{"formula": "TaVSn2S6TeSe", "sg": "P3m1", "case": "+2.4% equibiaxial strain in (0001), other strain components zero", "xc": "vdW-DF-cx", "remark": "doubtful: it includes the strain energy of another functional's geometry", "energy relative to the unstrained cell [meV/atom]": 26.41}
{"formula": "Hf3Zr2N5", "sg": "Immm", "case": "-1% biaxial strain parallel to (100)", "xc": "PET-OMAD-S (machine-learned potential)", "energy relative to the unstrained cell [meV/atom]": 3.651, "mean in-plane stress, positive in tension [GPa]": -5.090}
{"formula": "SiGe", "sg": "P-3m1", "case": "+2.4% biaxial strain parallel to (0001)", "xc": "PET-OMat-S (machine-learned potential)", "energy relative to the unstrained cell [meV/atom]": 13.53, "mean in-plane stress, positive in tension [GPa]": 3.925}
{"formula": "cubic SnTe", "case": "+0.75% biaxial strain parallel to (0001)", "xc": "PBEsol", "energy relative to the unstrained cell [meV/atom]": 0.732, "mean in-plane stress, positive in tension [GPa]": 0.506}
{"formula": "In3Al2P5", "sg": "R3m", "case": "+1.2% biaxial strain parallel to (0001)", "xc": "GFN1-xTB (tight binding)", "energy relative to the unstrained cell [meV/atom]": 2.651, "mean in-plane stress, positive in tension [GPa]": 1.459}
{"formula": "Ge5SiN8", "sg": "I-4", "case": "-1% biaxial strain in the (001) plane", "xc": "r²SCAN", "energy relative to the unstrained cell [meV/atom]": 1.928, "mean in-plane stress, positive in tension [GPa]": -2.854}
{"formula": "CdHgSe2", "sg": "P3m1", "case": "-1.2% uniaxial strain along [1-100]", "xc": "PBE", "energy relative to the unstrained cell [meV/atom]": 0.513, "uniaxial stress, positive in tension [GPa]": -0.441}
{"formula": "MgAg6Cl8", "sg": "Fm-3m", "case": "+0.8% biaxial strain parallel to (110)", "xc": "PET-OMAD-S (machine-learned potential)", "energy relative to the unstrained cell [meV/atom]": 0.346, "mean in-plane stress, positive in tension [GPa]": 0.322}
{"formula": "Sn5SiGe6", "sg": "P31m", "case": "+1% biaxial strain parallel to (0001)", "xc": "r²SCAN", "energy relative to the unstrained cell [meV/atom]": 2.452, "mean in-plane stress, positive in tension [GPa]": 1.321}
{"formula": "PtNiGeSi", "sg": "Pmn2_1", "case": "+1.5% biaxial strain parallel to (100)", "xc": "MACE-MPA-0 (machine-learned potential)", "energy relative to the unstrained cell [meV/atom]": 2.643, "mean in-plane stress, positive in tension [GPa]": 1.951}
{"formula": "Ca2CoAg", "sg": "P4/mmm", "case": "+1% biaxial strain parallel to (001)", "xc": "MACE-MPA-0 (machine-learned potential)", "energy relative to the unstrained cell [meV/atom]": 0.821, "mean in-plane stress, positive in tension [GPa]": 0.563}
{"formula": "BiRu2AsO6", "sg": "R3", "case": "-1% biaxial strain parallel to (0001)", "xc": "PBEsol", "energy relative to the unstrained cell [meV/atom]": 2.432, "mean in-plane stress, positive in tension [GPa]": -3.215}
{"formula": "Zr3TiO8", "sg": "C222", "case": "-2.25% biaxial strain in the (100) plane", "xc": "r2SCANh", "remark": "doubtful: it includes the strain energy of another functional's geometry", "energy relative to the unstrained cell [meV/atom]": 9.736}
{"formula": "MgZn2O3", "sg": "Cm", "case": "+2.4% uniaxial strain parallel to [100]", "xc": "rigid-ion Morse (force field)", "energy relative to the unstrained cell [meV/atom]": 1.993, "uniaxial stress, positive in tension [GPa]": 2.306}
{"formula": "InAl5N6", "sg": "Cm", "case": "+1.2% biaxial strain parallel to (100)", "xc": "CHGNet 0.3.0 (machine-learned potential)", "energy relative to the unstrained cell [meV/atom]": 2.433, "mean in-plane stress, positive in tension [GPa]": 2.863}
{"formula": "ferroelectric NaNO2", "case": "-3.6% equibiaxial strain in (100), other strain components zero", "xc": "PBEsol", "energy relative to the unstrained cell [meV/atom]": 11.30, "mean in-plane stress, positive in tension [GPa]": -3.587}
{"formula": "Ga7AlP2As6", "sg": "R3", "case": "+2.4% biaxial strain parallel to (0001)", "xc": "PBEsol", "energy relative to the unstrained cell [meV/atom]": 10.64, "mean in-plane stress, positive in tension [GPa]": 3.453}
{"formula": "Ba2TiSnO6", "sg": "Amm2", "case": "+2.4% uniaxial strain along [001], other dimensions held", "xc": "PET-MAD-S 1.6 (machine-learned potential)", "energy relative to the unstrained cell [meV/atom]": 5.359, "uniaxial stress, positive in tension [GPa]": 5.122}
{"formula": "HfMoCo2Si2", "sg": "Pmc2_1", "case": "+0.75% biaxial strain parallel to (001)", "xc": "PET-MAD-S 1.6 (machine-learned potential)", "energy relative to the unstrained cell [meV/atom]": 1.652, "mean in-plane stress, positive in tension [GPa]": 2.652}
{"formula": "NaLaZr2O6", "sg": "I-42m", "case": "-1.5% biaxial strain parallel to (001)", "xc": "SevenNet-0 (machine-learned potential)", "energy relative to the unstrained cell [meV/atom]": 5.058, "mean in-plane stress, positive in tension [GPa]": -3.927}
{"formula": "HfSi2O6", "sg": "C222", "case": "under +2.4% shear between [100] and [001]", "xc": "PBE", "energy relative to the unstrained cell [meV/atom]": 0.509, "shear stress [GPa]": 0.402}
{"formula": "TiWAl6", "sg": "P4/mmm", "case": "-1.6% biaxial strain in the (001) plane", "xc": "EAM (force field)", "remark": "doubtful: it relaxed to a cell whose proportions differ from the given one's by over 8%", "energy relative to the unstrained cell [meV/atom]": 2.580, "mean in-plane stress, positive in tension [GPa]": -1.581}
{"formula": "Cs2Zn2Cl3Br3", "sg": "P-6m2", "case": "+1.2% biaxial strain parallel to (10-10)", "xc": "PBE", "energy relative to the unstrained cell [meV/atom]": 0.684, "mean in-plane stress, positive in tension [GPa]": 0.377}
{"formula": "rock-salt CsCl", "case": "uniaxial strain ∥ [111]: +1%, transverse dimensions constant", "xc": "CHGNet 0.3.0 (machine-learned potential)", "energy relative to the unstrained cell [meV/atom]": 0.230, "uniaxial stress, positive in tension [GPa]": 0.164}
{"formula": "HfTa4C5", "sg": "R-3m", "case": "-0.5% biaxial strain in the (0001) plane", "xc": "PET-OMAD-S (machine-learned potential)", "energy relative to the unstrained cell [meV/atom]": 0.794, "mean in-plane stress, positive in tension [GPa]": -2.318}
{"formula": "8H-SiC", "sg": "P63mc", "case": "+1.5% uniaxial strain along [11-20], other dimensions held", "xc": "MACE-MPA-0+D3(BJ) (machine-learned potential)", "energy relative to the unstrained cell [meV/atom]": 3.250, "uniaxial stress, positive in tension [GPa]": 6.657}
{"formula": "CuAgInSn", "sg": "P3m1", "case": "+3% biaxial strain parallel to (10-10)", "xc": "MACE-MPA-0 (machine-learned potential)", "energy relative to the unstrained cell [meV/atom]": 7.917, "mean in-plane stress, positive in tension [GPa]": 1.831}
{"formula": "rutile TiO2", "sg": "P4_2/mnm", "case": "+1% equibiaxial strain in (001), other strain components zero", "xc": "AM05", "energy relative to the unstrained cell [meV/atom]": 2.491, "mean in-plane stress, positive in tension [GPa]": 4.296}
{"formula": "GeSi3O8", "sg": "P3", "case": "+2% equibiaxial strain in (10-10), other strain components zero", "xc": "PET-OMat-S (machine-learned potential)", "energy relative to the unstrained cell [meV/atom]": 6.898, "mean in-plane stress, positive in tension [GPa]": 3.299}
{"formula": "PtCu3", "sg": "C2/m", "case": "under +2.25% shear between [100] and [010]", "xc": "EAM (force field)", "energy relative to the unstrained cell [meV/atom]": 0.702, "shear stress [GPa]": 0.844}
{"formula": "orthorhombic-I HfO2", "sg": "Pbca", "case": "+0.8% biaxial strain parallel to (001)", "xc": "PBEsol", "energy relative to the unstrained cell [meV/atom]": 1.893, "mean in-plane stress, positive in tension [GPa]": 3.596}
{"formula": "CdGe2I6", "sg": "P-3m1", "case": "+2% biaxial strain in the (0001) plane", "xc": "rev-vdW-DF2", "energy relative to the unstrained cell [meV/atom]": 3.882, "mean in-plane stress, positive in tension [GPa]": 0.851}